Calculated properties

a lone Pt atom adsorbed on Cu(100) with both in-plane lattice constants expanded by 1.5% was studied in transition-state theory on r²SCAN+rVV10 (remark: not checked against measurements; the prefactor is assumed, and may be tenfold off), where its surface exchange rate per path for the adatom at 25 °C equals 37 s⁻¹, its surface exchange rate per path for the adatom at 100 °C equals 5600 s⁻¹, its surface exchange rate per path for the adatom at 250 °C equals 1.7e+06 s⁻¹ and its surface exchange rate per path for the adatom at 400 °C equals 4.1e+07 s⁻¹.